First-principles data

DFT-r2SCAN gives LiPdAg6 (Fm-3m) (spin-orbit: if heavy) a phonon-limited resistivity at 300 K along the best direction in r2SCAN, with any correction for spin-orbit coupling of 3.75 μΩ cm, a ratio of the highest to the lowest resistivity by direction in r2SCAN, with any correction for spin-orbit coupling of 1.00, a phonon-limited resistivity at 77 K by Ziman's formula in r2SCAN, with any correction for spin-orbit coupling of 0.68 μΩ cm, a rise of the phonon-limited resistivity with temperature at 300 K in r2SCAN, with any correction for spin-orbit coupling of 0.355 % per K, a Drude lifetime of the electrons at 300 K in r2SCAN, with any correction for spin-orbit coupling of 34.5 fs and a plasma energy in r2SCAN, with any correction for spin-orbit coupling of 6.15 eV. DFT-r2SCAN gives CeCuS2 (#14) a density of 5.50 g/cm³, an energy above competing phases of 8 meV/atom and a cohesive energy of 5.08 eV/atom. DFT-r2SCAN gives AlB4 (#191) a width of the hyperbolic range of photon energy of 0.00 eV, a chroma C* of 47, a lightness L* of 69, a redness a* of 25, a yellowness b* of 40 and a least plasma energy over polarisations of 7.09 eV. Boltzmann equation in r²SCAN+U predicts that molybdenum sesquioxide (#60) (remark: without scattering by spins) has a ratio of the best direction's lattice thermal conductivity to the worst's at 300 K by the Boltzmann equation in r2SCAN+U of 1.15, a lattice thermal conductivity in its worst direction at 300 K by the Boltzmann equation in r2SCAN+U of 23.45 W/(m K) and a mean lattice thermal conductivity in r2SCAN+U at 300 K of 24.7 W/(m K). DFT-r2SCAN predicts that CoNi2Ga2Ge (#38) (spin-orbit: if heavy) has a phonon-limited resistivity at 300 K along the best direction in r2SCAN, with any correction for spin-orbit coupling of 2.64 μΩ cm, a ratio of the highest to the lowest resistivity by direction in r2SCAN, with any correction for spin-orbit coupling of 14.48, a phonon-limited resistivity at 77 K by Ziman's formula in r2SCAN, with any correction for spin-orbit coupling of 0.97 μΩ cm, a rise of the phonon-limited resistivity with temperature at 300 K in r2SCAN, with any correction for spin-orbit coupling of 0.368 % per K, a Drude lifetime of the electrons at 300 K in r2SCAN, with any correction for spin-orbit coupling of 26.0 fs and a plasma energy in r2SCAN, with any correction for spin-orbit coupling of 5.26 eV. G0W0 from r²SCAN, with spin-orbit coupling where it matters, averaged at 300 K, over all directions predicts that MgAl2BiSbTe (#156) (start: r²SCAN, carriers: holes) has a mean hole mass by G0W0 of 0.16 mₑ. Boltzmann equation in r²SCAN predicts that Cr2ZrVO6 (R3) (temperature: 300) has a mean width of the phonons, as a share of their frequency, at 300 K by the Boltzmann equation in r2SCAN of 1.03 % and a share of the lattice thermal conductivity that is tunnelling between modes at 300 K by the Boltzmann equation in r2SCAN of 1.42 %. DFT-r2SCAN predicts that HoTm6S8 (Fm-3m) (remark: 4f levels left out) has a calculated band gap of 0.00 eV.